formula & symmetry & functional & cell volume per atom [Å³ per atom] \\
\hline
Ba2PdAs & P21/m & r2SCAN & 32.3 \\